Within r2SCAN+rVV10, the reaction N-Zr(C5H5)(NMe2)2* + N2H4 → N-Zr(C5H5)(NMe2)(NHNH2)* + HNMe2 (co-reactant's ligand exchange; following N-H* + ZrCp(NMe2)3 → N-Zr(C5H5)(NMe2)2* + HNMe2; the grafted Zr is bonded to one NH of the surface) on β-phase Si3N4(0001) at coverages of 6.0 NH2 nm⁻² and 6.0 NH nm⁻² (1.50 nm² cell) (remark: charges from the smooth valence density) is found to have a net charge on the reacting Zr atom from Bader analysis of the transition state of 2.34 e and a net charge on the reacting H atom from Bader analysis of the transition state of 0.49 e. The etch step PF3(g) → F (on 2 Zr) + PF2 (on 1 O and 1 Zr), with the surface's Zr-O parted (PF3 breaking its P-F bond) on ZrO2(001) (monoclinic phase, bare surface) (1.07 nm² cell) was studied in r2SCAN+rVV10 (remark: the surface is metastable, as it has a lower form), where its Bader atomic charge of the reacting zirconium atom in the transition-state structure equals 2.66 e, its Bader atomic charge of the reacting oxygen atom in the transition-state structure equals -1.30 e, its Bader atomic charge of the reacting phosphorus atom in the transition-state structure equals 2.29 e and its Bader atomic charge of the reacting fluorine atom in the transition-state structure equals -0.81 e.